{"compound": "borosilicate glass with an atomic ratio B:Si = 4:15 (modeled as Si30B8O72)", "system": "reaction Si-O + NH3 → Si-NH2 + H-O of one molecule with one Si-O bond, scission of a representative 1.61 Å bond, with 4 O around the attacked silicon and 2 Si subtending 144° at the leaving oxygen", "method": "PBE0-D3(BJ) on r2SCAN+rVV10 geometries", "remark": "the same calculation in r2SCAN+rVV10 missed its lab check on reaction energies; the glass is a bond-switching model", "reaction energy ΔE referenced to the isolated molecule and the bare glass, negative if favorable [eV]": 0.81}
{"compound": "Hf on Ga's site near the interface of amorphous Al2O3 on β-Ga2O3(-201)", "system": "2.3 Å from interface 1 on the β-Ga2O3 side", "method": "HISS", "remark": "one site in one model; shallow levels aren't counted", "stable charge across the gap of β-Ga2O3 [e]": 1}
{"compound": "insertion Sn(CH3)4(g) + SiCl2(g) → Sn(SiCl2CH3)(CH3)3(g)", "method": "transition-state theory with Eckart tunneling on ωB97M-V//ωB97X-D3(BJ)", "remark": "this method missed its lab check on rates; may be far slower at low pressure", "log10 rate constant (cm3 molecule-1 s-1, 100 °C, high-P limit)": -22.7, "log10 rate constant (cm3 molecule-1 s-1, 200 °C, high-P limit)": -21.0, "log10 rate constant (cm3 molecule-1 s-1, 300 °C, high-P limit)": -19.8, "log10 rate constant (cm3 molecule-1 s-1, 400 °C, high-P limit)": -19.0}
{"compound": "the reaction MoO2I2* + B* → MoO2I* + BI* on Mo(110) precovered with 23.2 B per nm²", "system": "1.12 nm² cell", "method": "optB88-vdW//rev-vdW-DF2", "remark": "the same calculation in rev-vdW-DF2 missed its lab check on clean surfaces' barriers; the path may rise further; only an estimate, as no saddle converged", "activation energy Ea (reference: reactants adsorbed separately) [eV]": 0.73}
{"compound": "C_O point defect close to the interface of amorphous Al2O3 on amorphous InGaZnO4", "system": "1.2 Å into the a-InGaZnO4 from interface 1", "method": "HSE06", "remark": "one site in one model; a metastable level; the glass itself may hold the carrier; a nearby site is lower; a lower state of another sort isn't counted; includes a wider rearrangement of the stack; an unsure charge correction; this method missed its lab check", "thermodynamic transition level ε(+5/+4) relative to the valence band maximum of amorphous InGaZnO4 [eV]": 0.63}
{"compound": "wet-chemical scission of the organosilicate low-k model compound Si(CH3)(OH)2–OSi(OH)3 at its Si–O bond by F⁻ plus NH4⁺ in aqueous medium", "system": "associative reaction path, 1 M etchant as a preformed complex, 3 added explicit waters", "method": "ωB97M-V/SMD//B3LYP-D4", "remark": "this method missed its lab check; the change with temperature is unreliable", "effective activation Gibbs energy at 80 °C (maximum rise above the lowest preceding minimum, reactants included) [kJ mol⁻¹]": 70.9, "log10 of the pseudo-first-order Eyring rate constant per bond in s⁻¹ at 80 °C and 1 mol/L preassociated etchant": 2.4}
{"compound": "hydroxyl-terminated α-Al2O3(0001) (15.3 μ-OH/nm²)", "system": "band of the symmetric C-H stretch of CH3 bonded to C (mixed with the antisymmetric C-H stretch of CH2 bonded to two C; one mode per cell) at the reacting site after the step O-H* + Ru(EtCp)2 → O-Ru(EtCp)* + EtCpH, 1.4 nm² surface cell", "method": "rev-vdW-DF2", "remark": "such values missed their lab check in r2SCAN+rVV10; the product may have lower forms", "ν̃_harm [cm⁻¹]": 2931}
{"compound": "4H-SiC(0001) with 1 ML OH (one per top Si)", "system": "reaction O-H* + TiCl4 → O-TiCl3* + HCl (first ligand exchange), cell area 0.98 nm²", "method": "r2SCAN+rVV10", "remark": "on the hexagonally stacked one of this polytype's two terraces", "E_HOMO − E_vac of the slab after the reaction step with any gaseous product removed [eV]": -7.03, "lowest unoccupied eigenvalue of the final-state slab (E_vac = 0, any gas-phase product removed) [eV]": -4.75, "Δμ⊥ per cell after the step vs. the surface before it (positive outward, any gas product removed) [e Å]": -0.67}
{"compound": "amorphous Ga-Zn oxide (Ga:Zn = 2:1)", "system": "O atom (bonded to 3 Ga; 3.36 Å from the defect) at interstitial H (charge +1; as a hydroxyl; nearest metals Ga at 2.5 Å, Ga at 2.6 Å, Ga at 2.7 Å, Zn at 2.9 Å and Ga at 2.9 Å)", "method": "r²SCAN", "remark": "not checked against measurements; a learned potential made the glass; includes a lasting rearrangement of the glass; without the cell's charged background, about 0.2 eV higher per unit of positive charge; with the core hole its sign may differ", "initial-state O 1s core-level shift (CLS) from the mean O binding energy in the defect-free film [eV]": 0.30, "initial-state ΔBE(O 1s) vs. the same atom without the defect [eV]": 0.31}
{"compound": "pristine Cu(110)", "system": "surface Cu atom (bonded to 7 Cu, and to O of the adsorbate; 0.1 Å above the adsorbate-free surface's top heavy atom; one of 2 alike) beside the adsorbed product of the step H2O → OH* + H* (H2O dissociates at a bond to H), adsorbed at a surface density of 0.93 × 10¹⁴ per cm²", "method": "PBEsol ΔSCF on r2SCAN+rVV10 geometries", "remark": "the product may have lower forms", "Cu 2p3/2 core-level binding energy (CLBE, Fermi-level reference, aligned to one measured peak) [eV]": 932.20, "binding energy offset of the copper 2p3/2 photoemission peak from the substrate's own peak [eV]": -0.61}
{"compound": "amorphous phase of In-Ga-Zn-O with 1:2:1 cation stoichiometry", "system": "In atom (with a share of the trapped electrons; neighbours O at 2.06, 2.14, 2.26 and 2.35 Å; nearest metal Ga at 2.60 Å; 3.8 Å from the defect) at interstitial H (charge -1; as a hydroxyl; nearest metals Zn at 2.3 Å, Zn at 2.4 Å, Zn at 2.6 Å, Ga at 2.8 Å and Ga at 3.5 Å)", "method": "r²SCAN", "remark": "a learned potential made the glass; metals trap two of the electrons, and in HSE06 such forms are almost never as stable as charge +1; includes a lasting rearrangement of the glass", "increase in s-electron count within the atomic sphere relative to the same atom without the defect": 0.14}
{"compound": "gaseous GaMe2(NH2)", "system": "name: amidodimethylgallium", "method": "binary-encounter-Bethe (BEB) theory on G0W0 levels//ωB97X-D3(BJ)", "remark": "this method missed its lab check", "peak electron-impact TICS [Å²]": 12.5}
{"compound": "oxygen-deficient Sc-doped rutile TiO2 (2 Ti-site Sc and 1 O vacancy in 24 f.u.)", "system": "energetically most favorable arrangement found, stress-free (P1), referred to the ideal rutile cell with a ≤ b", "method": "PBEsol", "remark": "not checked against measurements", "cell length a [Å]": 4.610, "b [Å]": 4.611, "c [Å]": 2.973, "V/Z [Å³]": 31.59, "maximum deviation of the cell angles from 90° [°]": 1.2}
{"compound": "amorphous Ga-Zn oxide (Ga:Zn = 5:1)", "system": "Ga atom (with a share of the trapped electrons; neighbours O at 1.88, 1.89 and 1.90 Å; nearest metal Ga at 2.51 Å; 2.52 Å from the defect) at interstitial H (charge -1; as a hydroxyl; nearest metals Zn at 2.5 Å, Ga at 2.5 Å, Ga at 2.5 Å, Ga at 2.6 Å and Ga at 2.8 Å)", "method": "LAK ΔSCF on r2SCAN geometries", "remark": "not checked against measurements; a learned potential made the glass; metals trap two of the electrons; includes a lasting rearrangement of the glass; without the cell's charged background, about 0.2 eV higher per unit of positive charge", "XPS chemical shift ΔEb of the Ga 2p level relative to its mean in the defect-free film [eV]": -0.55}
{"compound": "luzonite Ga0.75Al0.25As", "system": "Fe-on-Al substitution (Fe_Al), chemically ordered alloy", "method": "DD-RSH-CAM", "closest iron–arsenic distance, charge state 0 [Å]": 2.47, "magnitude of the Fe displacement from its lattice site for defect charge 0 [Å]": 0.00, "closest iron–arsenic distance, charge state -1 [Å]": 2.50, "magnitude of the Fe displacement from its lattice site for defect charge -1 [Å]": 0.00}
{"compound": "amorphous In-Ga-Zn oxide (In:Ga:Zn = 1:4:1)", "system": "O atom (bonded to 2 Ga and 1 Zn; 3.98 Å from the defect) at interstitial H (charge -1; as a hydroxyl; nearest metals Zn at 2.3 Å, Ga at 2.3 Å, In at 2.5 Å, Ga at 2.8 Å and Ga at 3.0 Å)", "method": "LAK on r2SCAN geometries", "remark": "such values missed their lab check; a learned potential made the glass; metals trap two of the electrons, and in HSE06 such forms are almost never as stable as charge +1", "¹⁷O C_Q [MHz]": 3.81}
{"compound": "GaAs (F-43m) with 6.25% of the As atoms replaced by Sn (1.4×10²¹ cm⁻³)", "system": "periodically doped with neutral impurities, r2SCAN cell parameters from before doping, excluding SOC", "method": "r²SCAN", "remark": "the same calculation in HSE06 missed its lab check", "computed Δ(EC − EV) of the pristine host with the same density p of jellium-compensated holes [eV]": 0.012, "increase in the absorption threshold energy on adding the same number of holes to the undoped host in jellium [eV]": 0.650, "conductivity effective mass of the undoped host with an equal hole concentration in jellium [m₀]": 0.439, "unscreened ħω_p (undoped host, same hole concentration in jellium) [eV]": 2.08}
{"compound": "amorphous In-Zn oxide (In:Zn = 2:1)", "system": "O atom (of a hydroxyl; neighbours Zn at 1.98 Å (which has 4 O), In at 2.21 Å (3 O); H at 0.980 Å; 0.98 Å from the defect) at interstitial H (charge -1; as a hydroxyl; nearest metals Zn at 2.4 Å, In at 2.5 Å, Zn at 2.6 Å, In at 2.8 Å and In at 3.1 Å)", "method": "HSE06 ΔSCF on r2SCAN geometries", "remark": "a learned potential made the glass; metals trap two of the electrons, and in HSE06 such forms are almost never as stable as charge +1; includes a lasting rearrangement of the glass; without the cell's charged background, about 0.2 eV higher per unit of positive charge", "XPS chemical shift ΔEb of the O 1s level relative to its mean in the defect-free film [eV]": 0.96}
{"compound": "reaction Ni(acac)2* → Ni(CH3C(O)CHC(CH2)O)(acac)* + H* on Ni/Si-terminated NiSi(111) precovered with 1.3 acac per nm²", "system": "1.54 nm² cell, acac: acetylacetonate", "method": "r2SCAN+rVV10//rev-vdW-DF2", "remark": "the same calculation in rev-vdW-DF2 missed its lab check on clean surfaces' barriers", "activation energy from the adsorbed reactant [eV]": 1.19, "energy of the activated complex relative to the reactant in the gas phase [eV]": -0.75}
{"compound": "interstitial H near the interface of Al2O3 on cation-terminated In0.5Ga0.5As(001)", "system": "4.4 Å into the amorphous Al2O3 from interface 1, the upper cation-terminated (001) face of In0.5Ga0.5As against Al2O3, bonded to 1 O at charge +1, bonded to 1 Al at charge -1", "method": "HISS", "remark": "one site in one model; shallow levels aren't counted; its depth differs with its charge", "stable charge from the valence band maximum to the conduction band minimum of In0.5Ga0.5As [e]": 1}
{"compound": "beta-Ga2O3(010) bearing 2.9 terminal F/nm² and 8.7 bridging F/nm² after fluorination", "system": "etch step HCl(g) → Cl (on 1 Ga) + H (on 1 O) (HCl splitting its H-Cl bond, starting over Ga and O), cell area 1.37 nm²", "method": "r2SCAN+rVV10", "remark": "the surface is metastable, as it has a lower form", "ZPE correction to the activation energy from the adsorbed state [eV]": -0.06, "zero-point energy difference, transition state minus isolated reactants [eV]": 0.00, "vibrational zero-point correction to ΔE_ads of the unreacted molecule [eV]": 0.06, "ΔE_ZPE for forming the product from the separated reactants [eV]": 0.15}
{"compound": "a shorted capacitor of polar (Pca21) Hf0.5Zr0.5O2 (001) between O-ended RuO2(100) electrodes", "system": "8 cation planes thick, ordered alloy, rutile RuO2 strained to fit the film, abrupt single-domain model, polarization counted from cubic fluorite, with 1/2 O added and 1/2 H added for each outermost cation at its top interface", "method": "PBEsol on r2SCAN+rVV10 geometries", "remark": "not checked against measurements; an energy is sensitive to spin", "energy asymmetry between the polar states, E(Pup) − E(P_down) [J/m^2]": -0.81}
{"compound": "tetragonal copper dialuminide", "space_group": "I4/mcm", "system": "freestanding (110) thin film (t = 0.57 nm), 5-layer slab, Al-terminated on both sides, outermost Al–Al interlayer spacing 1.35 Å before relaxation, ordered N adlayer on the top surface at 4.9 atoms/nm², transport along [001] at 300 K", "method": "RPBE on rescaled r2SCAN geometries", "remark": "not checked against measurements", "ballistic conductance per unit width for a Fermi level shift of -0.2 eV [G₀/nm]": 2.09}
{"compound": "dissociation of adsorbed Rh(C2H4)2 into adsorbed Rh(C2H4) and C2H4 on mixed Al/Rh-terminated RhAl(110) precovered with 11.9 aluminum atoms per nm²", "system": "supercell area of 1.01 nm²", "method": "r2SCAN+rVV10//rev-vdW-DF2", "remark": "this method puts whole depositions too far uphill", "reaction energy at infinite separation of the adsorbed species [eV]": -1.29}